{"formula": "In5Ge5Si5AsP4", "sg": "Pmn21", "xc": "r²SCAN+rVV10", "shear modulus [GPa]": 45, "Young's modulus [GPa]": 113}
{"formula": "LiInS2 (lithium thioindate)", "sg": "I41/amd", "xc": "r2SCAN meta-GGA", "shear modulus [GPa]": 37, "Young's modulus [GPa]": 91}
{"formula": "Sc2Be4C5 (scandium beryllium carbide)", "sg": "C2/m", "xc": "r2SCAN meta-GGA", "shear modulus [GPa]": 122, "Young's modulus [GPa]": 283}
{"formula": "ordered Hf0.5Zr2.5N4", "sg": "P21/m", "xc": "r2SCAN meta-GGA", "shear modulus [GPa]": 99, "Young's modulus [GPa]": 255}
{"formula": "Sc25Pt4Au21Sn21Sb4", "sg": "R3m", "xc": "r²SCAN+rVV10", "shear modulus [GPa]": 53, "Young's modulus [GPa]": 136}
{"formula": "IrPSe", "sg": "P213", "xc": "r²SCAN+rVV10", "shear modulus [GPa]": 127, "Young's modulus [GPa]": 312}
{"formula": "In4Se3S", "sg": "P63mc", "xc": "r²SCAN+rVV10", "shear modulus [GPa]": 16, "Young's modulus [GPa]": 40}
{"formula": "YTe2 (yttrium telluride)", "sg": "P4/nmm", "xc": "r²SCAN+rVV10", "shear modulus [GPa]": 28, "Young's modulus [GPa]": 73}